1. LaAlO3/NaTaO3 heterojunction, pseudomorphic on LaAlO3(001): a dielectric-dependent hybrid + SOC hole barrier from the first layer into the second 0.281 eV, computed first layer's gap 5.680 eV, computed second layer's gap 4.474 eV